Computed values

Formula, Symmetry, System, Theory, Remark, Result
Bi12 Ge3 Si2 Te19, "P31m, no. 157", middle pair, rVV10, "doubtful: the cell, or its vacuum, may be too small for this result", interaction energy of the pair (negative for attraction) -0.515 eV
Hf3Rh2PdGaAl2, Amm2, "(010) surface, 18.6 Å film", PET-MAD-S 1.6 (machine-learned potential), -, surface energy 2.3 J/m2
Nb1 W8, -, "slab model of the (100) surface, with a thickness of about 10 Å", HSE06 hybrid DFT, -, density of states within about 0.2 eV of the Fermi level 0.461 states/eV per atom
Ba4 La1 Mg5(110) surface, "P4/mmm, no. 123", 8.9 Å slab, r2SCAN meta-GGA, -, mean distance to the nearest neighbour 3.577 Å; distance between the film's outermost nuclei 6.339 Å; shortest distance between two atoms 3.319 Å